Simulation summary

the gas-phase dissociative ionization e⁻ + LaH(NEtMe)2 → La(NEtMe)2⁺ (rearranged) + H + 2 e⁻ was studied in B2GP-PLYP-D3(BJ)//ωB97X-D3(BJ) (remark: not checked against measurements), where its thermochemical onset at 0 K equals 7.23 eV.
A defect pair of vanadium at an interstitial site and substitutional gold in diamond cubic Si (charge 0, spin 1, about C3v symmetry, nucleus: Si with 3 Si at 2.32 to 2.33 Å and 1 Au at 2.34 Å, 4.92 Å from the atom with the most spin) was studied in HSE06, where its net unpaired spin inside the atomic Voronoi polyhedron equals -0.134 electrons, its PAW-sphere s spin population of the atom equals -0.005 electrons, its N_p↑ − N_p↓ in the atom's PAW sphere equals -0.050 electrons and its atomic d spin population ρ_d (PAW sphere) equals -0.002 electrons.
Within r2SCAN ΔSCF, the H_i-O_As complex in zinc blende AlAs (F-43m, no. 216) (charge +2, atom: O with 1 H at 0.98 Å and 2 Al at 1.93 Å, part of the defect) (remark: such values missed their lab check; one k-point can split like atoms by about 0.3 eV) is found to have an O 1s core-level binding energy shift relative to substitutional O on the As site in charge state +1 of 1.64 eV, an O 1s initial-state CLS vs. O_As (q = +1) of 0.96 eV and a final-state relaxation contribution to the O 1s BE shift (reference: O on the As sublattice at charge +1) of 0.68 eV.
Nb on Hf's site next to Sn on Hf's site in monoclinic HfO2 (P21/c) (charge -2, spin 1/2, about C1 symmetry, nucleus: Hf with 7 O at 2.05 to 2.23 Å, 3.39 Å from the atom with the most spin) was studied in DD-PBE0 on HSE06 geometries (remark: hardly checked against measurements for such a metal; the isotropic part lacks core polarization), where its isotropic component of the ¹⁷⁷Hf hyperfine tensor equals 15.9 MHz and its axial part (A∥ − A_iso)/2 of the ¹⁷⁷Hf hyperfine tensor equals 0.34 MHz.
Within r2SCAN on HSE06 geometries, the Ti_Zr-N_O complex in monoclinic ZrO2 (P21/c, no. 14) (charge 0, spin 1/2, on the O site with 3 Zr at a mean 2.09 Å, about C1 symmetry, nucleus: Zr with 6 O at 2.03 to 2.28 Å and 1 N at 2.24 Å, 2.24 Å from the atom with the most spin) (remark: not checked against measurements; this charge is never the stable one) is found to have a quadrupolar coupling constant of ⁹¹Zr of -28.0 MHz.
The Hf_Al-Ga_Al complex in θ-Al2O3 (in its lowest form at each charge) was studied in r2SCAN (remark: not checked against measurements), where its lowest principal value of the elastic dipole tensor for q = -1, E_F = E_VBM (positive = expansive) equals 10.9 eV, its elastic dipole P_mid (intermediate eigenvalue, positive for outward expansion of the crystal), charge -1, E_F = VBM equals 14.3 eV and its maximum principal elastic dipole, charge -1, E_F − E_VBM = 0 (positive for expansion) equals 28.5 eV.
The reaction Ca-O + NH3 → Ca-NH2 + H-O of one molecule with one Ca-O bond in a-CaMgSi2O6 (mean over 3 typical bonds) was studied in r2SCAN+rVV10 (remark: barely checked against measurements; a learned potential made the glass; probably about 0.2 eV too low, to judge by coupled cluster on molecules; the search is unsure in glasses with a metal; many such bonds gave no path; at some sites the attacked bond doesn't fully break; at some sites it includes a lasting rearrangement of the glass; at some sites a higher saddle may lie on the way), where its transition-state energy relative to the gas-phase molecule and pristine glass equals 1.80 eV.
An F atom (in CF; bonded to C) of reacted CF2 (split into CF (on Co) and F (on Co)) on uncovered (0001) face of cobalt (coverage 1.19 per nm²) was studied in PBEsol ΔSCF on r2SCAN+rVV10 geometries (remark: its lab check passed, but had no case like this; other products may be lower), where its F 1s core-level binding energy (CLBE, Fermi-level reference, aligned to one measured peak) equals 685.98 eV.
Within r2SCAN ΔSCF on r2SCAN+rVV10 geometries, an N atom (in C2H6N; bonded to 2 C, and to Ti of the surface) of the adsorbed product of the step ZrCp(NMe2)3 → Zr(C5H5)(NMe2)2* + NMe2* on clean (100)-oriented TiN surface (coverage 0.86 per nm²) (remark: its lab check passed, but had no case like this; the program warned about the relaxation's electronic state; the product may have lower forms; the hole is probably overscreened in this small cell) is found to have a N 1s core-level binding energy (CLBE, Fermi-level reference, aligned to one measured peak) of 397.97 eV, a N 1s CLS relative to the substrate component of 0.75 eV and a final-state contribution to the N 1s core-level shift relative to the substrate peak of 1.06 eV.
Within rev-vdW-DF2, loss of one I from SiI3OC(CH3)(CHC(CH3)(O))* to form SiI2OC(CH3)(CHC(CH3)(O))* and I* on mixed Co/Si-terminated CoSi2(110) (remark: the saddle has no imaginary mode on a rigid slab) is found to have a length of the breaking Si-I bond in the transition state of 2.85 Å, a net Bader charge of the adsorbate at the transition state of -1.88 e and a zero-point vibrational energy correction to the forward reaction barrier of -0.03 eV.
Within LDA, Co at the Σ3(111)[1-10] coherent twin boundary in fcc Rh (substituting for Rh, 5.33 solute atoms per nm²) is found to have a magnetic moment of the Co impurity of 1.57 Bohr magnetons.
zinc blende ZnO co-doped with 4.17% Li and 4.17% B on the cation sites (stress-free, one quasi-random Zn44Li2B2O48 cell) was studied in r2SCAN+rVV10, where its effective coordination number of Zn equals 3.9, its average bond length of Zn equals 1.962 Å, its effective coordination number of B equals 4.0, its average bond length of B equals 1.514 Å, its effective coordination number of Li equals 3.8 and its average bond length of Li equals 1.933 Å.